- slab model of the monoclinic Hf0.5Zr0.5O2 (010) surface (P21/c, free-standing, 6 cation layers), ordered in alternate Hf and Zr planes, both in-plane lattice constants strained by +3%, zero adsorbate coverage: r2SCAN+rVV10 (remark: not checked against measurements) effective co-ordination number of cation layer 1, counting inwards from the face whose vacuum level is higher 5.1, effective co-ordination number of cation layer 2, counting inwards from the face whose vacuum level is higher 6.2, effective co-ordination number of cation layer 3, counting inwards from the face whose vacuum level is higher 6.4, effective co-ordination number of cation layer 4, counting inwards from the face whose vacuum level is higher 6.4, effective co-ordination number of cation layer 5, counting inwards from the face whose vacuum level is higher 6.2, effective co-ordination number of cation layer 6, counting inwards from the face whose vacuum level is higher 5.2
- free-standing (001) slab of antipolar orthorhombic (Pbca) HfO2 with 6 cation layers, indexed in a 10.0 × 5.2 × 5.0 Å basis, double-sided replacement of oxygen with NH, 2 per side per 52 Å² cell: r2SCAN+rVV10 (remark: not checked against measurements) CN_eff (cation layer 1 from the surface, two-face average) 5.8, CN_eff (cation layer 2 from the surface, two-face average) 6.7, CN_eff (cation layer 3 from the surface, two-face average) 6.8
- free-standing (100) slab of antipolar orthorhombic (Pbca) ZrO2 with 6 cation layers, orientation given for a 10.1 × 5.3 × 5.1 Å bulk cell, each surface carrying 2 adsorbed NH3 per 27 Å²: r2SCAN+rVV10 (remark: not checked against measurements) CN_eff (cation layer 1 from the surface, two-face average) 6.6, CN_eff (cation layer 2 from the surface, two-face average) 6.8, CN_eff (cation layer 3 from the surface, two-face average) 6.9